Compound  Space group  Method  Result
Sc3IrGa2Al3  P-62m  DFT (r2SCAN)  states at the Fermi level 0.32 per eV per atom
Sr2IrZn7  P-4m2  DFT (r2SCAN)  unscreened plasma energy of free electrons 4.90 eV; least unscreened plasma energy over polarisations 2.67 eV; lowest plasmon 11.48 eV; plasmonic quality −ε1/ε2 at 633 nm 0.95; sunlight absorbed by an opaque piece 29 %; daylight through a 10 nm film 33 %
CaIrGa3Al  Pmma  DFT (r2SCAN)  field gradient Vzz (Ca) -2.59 ×10²¹ V/m²; field gradient's asymmetry (Ca) 0.78; quadrupole coupling size (Ca) 2.55 MHz; highest NQR line (Ca) 0.512 MHz; field gradient Vzz (Al) -7.21 ×10²¹ V/m²; field gradient's asymmetry (Al) 0.14
La4PTe2Se  P2/m  r²SCAN+rVV10  unscreened plasma energy of free electrons 2.88 eV; least unscreened plasma energy over polarisations 2.35 eV; lowest plasmon 13.75 eV; sunlight absorbed by an opaque piece 58 %; daylight through a 10 nm film 73 %; width of hyperbolic range 0.12 eV
Zr2AlAs  Amm2  DFT (r2SCAN)  field gradient Vzz (Al) -1.69 ×10²¹ V/m²; field gradient's asymmetry (Al) 0.35; quadrupole coupling size (Al) 5.97 MHz; highest NQR line (Al) 1.75 MHz; field gradient Vzz (As) -4.17 ×10²¹ V/m²; field gradient's asymmetry (As) 0.16
WMoTe2Se2  P3m1  r²SCAN+rVV10  electrons per atom (filled shells, W 5d) 5.1; band centre from the valence band top (filled shells, W 5d) -3.02 eV; electrons per atom (filled shells, Mo 4d) 5.3; band centre from the valence band top (filled shells, Mo 4d) -2.93 eV; electrons per atom (filled shells, Te 5s) 1.8; band centre from the valence band top (filled shells, Te 5s) -11.87 eV
Cr2MnFeN  P4/mmm  DFT (r2SCAN)  plasma frequency 4.01 eV; rms Fermi velocity 3.86 ×10⁵ m/s; resistivity times mean free path 12.9 ×10⁻¹⁶ Ω m²; lowest plasma frequency 3.93 eV; highest plasma frequency 4.16 eV; resistivity times mean free path along best axis 12.5 ×10⁻¹⁶ Ω m²
NH4BAsO4F  Cc  r²SCAN+rVV10  bulk over shear modulus 1.61; longitudinal sound speed 5.21 km/s; transverse sound speed 3.04 km/s; mean sound speed 3.37 km/s; Debye temperature 478 K; minimum lattice thermal conductivity 1.4 W/(m K)